Computed values

- H/Ge(001)-(2×1), H-covered everywhere but the reaction site, reaction Si2Cl6(g) → SiCl3* + SiCl3* (dissociative adsorption) at the two atoms of one dimer (bare Ge and bare Ge), surface supercell of 2.56 nm²: r2SCAN+rVV10 (remark: this method missed its lab check on barriers; a higher saddle may lie on the way; a lower path may exist; other bonds change too) activation barrier (from an intermediate) 2.02 eV, transition-state energy (relative to the separated reactants) 0.36 eV, reverse barrier 2.78 eV
- hexagonal C1 Mo1 in #187, Rh at the C position (Rh_C), element-rich limits at μi = μi(pure element) or where a vacancy formation energy reaches zero, other compounds neglected: RPBE on r2SCAN geometries (remark: not checked against measurements) solution energy (Mo-rich, Rh from bulk Rh) 5.82 eV, solution energy (C-rich, Rh from bulk Rh) 6.19 eV
- amorphous In-Ga-Zn oxide (In:Ga:Zn = 3:2:1), O atom (bonded to 1 In, 2 Ga and 1 Zn at 1.86 to 2.32 Å), defect-free, quenched sample 5: LAK on r2SCAN geometries (remark: such values missed their lab check; a learned potential made the glass) quadrupole coupling C_Q of ¹⁷O -3.10 MHz
- α-cristobalite SiO₂(101) surface with 4.9 single silanol groups per nm², band of the O-H stretch of hydrogen-bonded OH bonded to Si (2 modes per cell) at the reacting site before the step Hf-O-H* + TiCl4 → Hf-O-TiCl3* + HCl (earlier: HfCl4 binds at O-H and loses Cl as HCl, then H2O replaces the grafted group's Cl with OH, releasing HCl (three times)), simulation cell of 1.6 nm²: rev-vdW-DF2 (remark: such values missed their lab check in r2SCAN+rVV10) harmonic wavenumber (intensity-weighted mean) 3206 cm-1
- 4H-SiC, Mg–Mg complex (Mg_Si–Mg_Si), 4H polytype, charge -1, spin 3/2, on the hexagonal site of Si and the quasi-cubic site of Si, about C1 symmetry, nucleus: Mg with 4 C at 2.05 to 2.17 Å, part of the defect, 2.07 Å from the atom with the most spin: HSE net spin on the atom (in its Voronoi cell) 0.093 electrons, net s spin on the atom (in its PAW sphere) -0.002 electrons, net p spin on the atom (in its PAW sphere) 0.029 electrons, net d spin on the atom (in its PAW sphere) 0.013 electrons
- interstitial H in amorphous In2O3 (in cells of 150 atoms), charge -1, as a hydroxyl whose O is bonded to In at 2.17 Å, In at 2.24 Å, with the next O 1.56 Å from H: r²SCAN (remark: a learned potential made the glass; this method's wavenumbers just missed their lab check) harmonic O-H stretch wavenumber 2889 cm-1, O-H bond length 1.003 Å, Bader charge of H 0.60 e
- Ta(cyclo[CCHCHCHCH])Cp adsorbed on N-terminated ε-TaN(10-11): optB88-vdW//rev-vdW-DF2 (remark: the same calculation in rev-vdW-DF2 missed its lab check; an adsorbate's ring lies on the surface, and has nearly left its metal) formation energy (against Ta(s), CH4(g) and H2(g)) 7.51 eV
- cubic B1 N1 in #216, vacancy–S complex (V_B–S_N), charge -1, spin 1/2, about C3v symmetry, nucleus: B with 4 N at 1.55 to 1.57 Å, 6.09 Å from the atom with the most spin, mean of 3 alike: r2SCAN on HSE06 geometries quadrupole coupling eQVzz/h of ¹¹B -0.22 MHz, net spin on the atom (in its Voronoi cell) 0.002 electrons
- antiferrodistortive SrTiO₃, Ir at the Ti position (Ir_Ti), charge +1, spin 1, about C1 symmetry, nucleus: O with 1 Ir at 1.88 Å, 1 Ti at 2.13 Å and 2 Sr at 2.68 to 2.69 Å, 1.88 Å from the atom with the most spin: PBEsol on HSE06 geometries (remark: some of the distortion may be the host's own) isotropic ¹⁷O hyperfine coupling a -3.88 MHz, axial ¹⁷O hyperfine coupling b (A∥ = a + 2b) 10.7 MHz, quadrupole coupling eQVzz/h of ¹⁷O -3.52 MHz, net spin on the atom (in its Voronoi cell) 0.281 electrons
- 5-atom Mg cluster on the clean buckled-dimer Si(100)-p(2×2) surface, lowest-lying isomer found, unreacted with the support: rev-vdW-DF2 (remark: the same calculation in r2SCAN+rVV10 missed its lab check; may include a change of the surface itself; an atom lies within the surface; a cluster changed between flat and heaped in this method) binding energy per atom against isolated adatoms (positive if bound) 0.02 eV, energy to detach one atom as an isolated adatom -0.07 eV
- fluorine in-diffusion at the Ni-terminated δ-Ni₂Si(100) surface, b<a<c axes, the most weakly bound of 5 adsorbed F atoms per cell (9.6 atoms/nm²), the others staying on the surface, from the minimum-energy site at the surface to the minimum-energy site in the 0–2.15 Å depth range: RPBE on rescaled rev-vdW-DF2 geometries (remark: not checked against measurements; the layer reconstructs the surface, and other reconstructions may be lower; metastable, as a structure with another adatom moved lies lower; the saddle leads to a state with another adatom moved) overall barrier (without zero-point energy) 2.78 eV
- SiO2 on the polar faces of 4H-SiC, Si vacancy (charge +2; 3.8 Å into the 4H-SiC from the interface at the C face (000-1) of 4H-SiC; nearest its centre are C at 0.5 Å, C at 1.6 Å and C at 1.6 Å) in a stack: PBEsol on HSE06 geometries (remark: atoms' shifts narrowly missed their lab check; one small model of the interface; atoms move off their sites) initial-state Si 2p binding-energy shift caused by the defect (mean over 2 atoms 3.1 Å from the defect's centre) 0.95 eV, initial-state Si 2p binding-energy shift caused by the defect (one atom 3.2 Å from the defect's centre, the lower in value of 2 sorts there) 0.93 eV, initial-state Si 2p binding-energy shift caused by the defect (mean over 3 atoms 3.2 Å from the defect's centre, the higher in value of 2 sorts there) 1.24 eV, initial-state C 1s binding-energy shift caused by the defect (one atom 3.5 Å from the defect's centre) 1.00 eV
- a shorted capacitor of polar (Pca21) Hf0.5Zr0.5O2 (001) between W(110) electrodes, 8 cation planes thick, ordered alloy, bcc W strained to fit the film, single domain, polarization counted from cubic fluorite, with Ga in place of all the outermost cations and 1/2 O removed for each outermost cation at its top interface, polarized away from the top interface: LDA on r2SCAN+rVV10 geometries (remark: not checked against measurements; an interface reacted) out-of-plane electric field in the film (negative if it opposes the polarization) -4.7 MV/cm
- N on O's site near the interface of amorphous Al2O3 on amorphous InGaZnO4, 1.8 Å into the amorphous InGaZnO4 from interface 2, at a site bonded to 2 In + 2 Zn: HSE (remark: one site in one model; one charge is only metastable; the glass itself may hold the carrier; includes a wider rearrangement of the stack; not converged with the cell's size; an unsure charge correction; this method missed its lab check; includes rebonding) vertical level above valence band of amorphous InGaZnO4 (charge +2 to +3) 0.40 eV, relaxation energy after the vertical transition (charge +2 to +3) 2.81 eV, mass-weighted displacement ΔQ between the charge states (+3/+2) 24.0 amu^½ Å
- wurtzite AlN in P63mc, B on Al's site next to Ca on Al's site, in its lowest form at each charge: HSE (remark: not checked against measurements) lowest principal value of the elastic dipole (positive if it expands the crystal) (charge +1, Fermi level at the valence band top) 3.2 eV, middle principal value of the elastic dipole (positive if it expands the crystal) (charge +1, Fermi level at the valence band top) 11.8 eV, highest principal value of the elastic dipole (positive if it expands the crystal) (charge +1, Fermi level at the valence band top) 17.7 eV
- H diffusion in the Cu bulk: GGA-PBEsol (remark: the same calculation in r2SCAN missed its lab check) activation energy including any defect formation 0.40 eV
- orthorhombic Ir1 Si1 in #62, Os impurity, element-rich limits at μi = μi(pure element) or where a vacancy formation energy reaches zero, other compounds neglected: RPBE on r2SCAN geometries (remark: not checked against measurements) equilibrium activation energy of diffusion as an interstitial, from its most stable site (Ir-rich) 3.72 eV, equilibrium activation energy of diffusion as an interstitial, from its most stable site (Si-rich) 5.04 eV
- bulk NiF₂ crystal in P42/mnm, etch reaction NiF2(s) + H(Me2amd)(g) → NiF(Me2amd)(g) + HF(g) (Me2amd = N,N'-dimethylacetamidinate): rev-vdW-DF2//r2SCAN+rVV10 (remark: only r2SCAN+rVV10 has a lab check's verdict) overall reaction energy per atom removed 2.03 eV
- hexagonal Nb1 Si2 in #180, suspended 0.82 nm diameter [101̄0]-oriented nanowire, 30-atom Nb₁₀Si₂₀ repeat unit, axial transport at 300 K: r²SCAN (remark: not checked against measurements; magnetic here, unlike the bulk, perhaps spuriously; its moments gain little, and may vanish with more k-points) ballistic conductance (Fermi level shifted by -0.2 eV) 3.39 G₀, ballistic conductance (Fermi level shifted by -0.1 eV) 3.22 G₀, ballistic conductance (Fermi level shifted by +0.1 eV) 3.46 G₀, ballistic conductance (Fermi level shifted by +0.2 eV) 2.26 G₀
- β-Si₃N₄(0001) (NH₂: 6.0 nm⁻², NH: 6.0 nm⁻²), band of the symmetric N-C stretch of CH3 bonded to N (2 modes per cell) at the reacting site before the step N-Hf(NH2)(NMe2)2* + NH3 → N-Hf(NH2)2(NMe2)* + HNMe2 (earlier: Hf(NMe2)4 binds at N-H and loses NMe2 as HNMe2, then NH3 replaces the grafted group's NMe2 with NH2, releasing HNMe2), simulation cell of 1.5 nm²: rev-vdW-DF2 mean length of the stretching bonds 1.451 Å
- amorphous In-Ga-Zn oxide (In:Ga:Zn = 5:1:3), O atom (bonded to 2 In and 2 Zn; 3.79 Å from the defect) at an O vacancy with one H 2.4 Å away (charge -1; as H on metal; the missing O was bonded to 2 In, 1 Ga and 1 Zn; the metals nearest to the vacant site are In at 1.5 Å, In at 1.8 Å, Zn at 2.6 Å, Ga at 2.9 Å and Zn at 3.7 Å): LAK on r2SCAN geometries (remark: such values missed their lab check; a learned potential made the glass; it may ionize in a larger cell; metals trap two of the electrons, and in HSE06 such forms are almost never as stable as charge +1) quadrupole coupling C_Q of ¹⁷O -2.23 MHz
- α-GaN, Zn–Mn complex (Zn_Ga–Mn_Ga), charge +1, spin 1, about Cs symmetry, nucleus: Ga with 4 N at 1.93 to 2.03 Å, 3.2 Å from the atom with the most spin: PBEsol on HSE06 geometries (remark: the isotropic part lacks core polarization) isotropic ⁶⁹Ga hyperfine coupling a 23.1 MHz, axial ⁶⁹Ga hyperfine coupling b (A∥ = a + 2b) 1.96 MHz
- non-crystalline Si₄O₅N₂, reaction Si-N + H2 → Si-H + H-N of one molecule with one Si-N bond, bond of 1.84 Å with low transition-state and product energies, the attacked Si with 3 O and 1 N, the leaving N in 3-fold Si coordination at 110° and 142° to the bond: rev-vdW-DF2 on r2SCAN+rVV10 geometries (remark: barely checked against measurements; a learned potential made the glass; probably about 0.2 eV too low, to judge by coupled cluster on molecules) transition-state energy (relative to the free gas and the empty glass) 1.37 eV, activation barrier (from the molecule's lowest state beside the bond) 0.98 eV
- alpha-Al₂O₃, W at the Al position (W_Al), total magnetization (μB): 2 for q = -1, 1 for q = -2: DD-r2SCAN (remark: one charge is never the lowest (negative U); a lower state was found; such values missed their lab check) emission width at 0 K (hole capture at charge -2) 0.65 eV